Calculated properties

reduced-density amorphous InGaZnO4 (ρ = 5.53 g cm⁻³), O atom (of a hydroxyl; neighbours Ga at 1.92 Å (which has 4 O), Zn at 1.96 Å (4 O), Zn at 2.39 Å (5 O); H at 0.974 Å; 0.97 Å from the defect) at interstitial H (charge +1; as a hydroxyl; nearest metals Zn at 2.3 Å, Ga at 2.4 Å, Zn at 2.8 Å, Zn at 2.9 Å and Zn at 3.1 Å), broadened by 1 eV, energy scale aligned to the experimental peak of ZnO | LAK with a full core hole on r²SCAN geometries (remark: such values missed their lab check; a learned potential made the glass) | X-ray absorption onset E_onset at the O K edge (0.25 Mb criterion) 534.02 eV | spectral centroid Ec of the oxygen K-edge absorption in the range 528 to 548 eV 539.44 eV | O K-edge XAS peak position (1st of 2 peaks) 536.2 eV | O K-edge absorption peak energy (2nd of 2 peaks) 539.6 eV